Crystal  Symmetry  Case  Theory  Remark  Result
Y2CH2  P-3m1, trigonal  r²SCAN geometry  HSE06 + Boltzmann transport with a constant relaxation time  the same calculation in r2SCAN missed its lab check on Hall coefficients for a constant mean free path; its Fermi surface is small, so slight doping could change this greatly; the mean Hall coefficient's sign depends on the scattering that is assumed  low-field Hall coefficient R_0 for H ∥ a at T = 295 K 290 ×10⁻¹⁰ m³/C; normal Hall coefficient at 295 K in a weak magnetic field parallel to c (negative for n-type conduction) 332 ×10⁻¹⁰ m³/C; orientation-averaged normal Hall coefficient at 295 K (low field, negative for n-type conduction) 304 ×10⁻¹⁰ m³/C
the reaction Al(CH3)(Cp)* → Al(CH3)* + (Cp)* on Al/Rh-terminated RhAl(110)  -  -  r²SCAN+rVV10//rev-vdW-DF2  this method puts whole depositions too far uphill  energy change of the surface reaction, each species adsorbed on its own 0.10 eV